Computed values

At the DFT-PBEsol level, the (100) face of orthorhombic InB2P3 (Imm2, no. 44) (3.4-Å-thick slab) shows a surface energy σ of 0.8 J m-2.
According to DFT-PBEsol, the (010) face of monoclinic ordered Sn0.5Si2Ge1.5C (Cm, no. 8) (7.3-Å-thick slab) has a surface energy σ of 1.2 J m-2.
According to DFT (LDA), the (11-20) face of hexagonal PtRu (P-6m2, no. 187) (9.6-Å-thick slab) (remark: doubtful: it includes the strain energy of another functional's geometry) has a surface energy σ of 2.9 J m-2.
According to SevenNet-0 (machine-learned potential), the (100) face of orthorhombic VNbAsP (Imm2, no. 44) (6.6-Å-thick slab) has a surface energy σ of 1.6 J m-2.
According to optB88-vdW, the (110) face of beta-nickel monoaluminide (16.4-Å-thick slab) has a surface energy σ of 1.7 J m-2.
At the PET-MAD-S 1.6 (machine-learned potential) level, the (100) face of orthorhombic ordered Ga0.4Al0.6P0.6As0.4 (Imm2, no. 44) (5.9-Å-thick slab) shows a surface energy σ of 0.9 J m-2.
According to PET-OMat-S (machine-learned potential), the (110) face of orthorhombic NaGe2N3 (Cmc21, no. 36) (10.1-Å-thick slab) has a surface energy σ of 1.1 J m-2.
According to MACE-MPA-0 (machine-learned potential), the (10-10) face of hexagonal Pd6Ge2Si (P-62m, no. 189) (11.6-Å-thick slab) has a surface energy σ of 1.2 J m-2.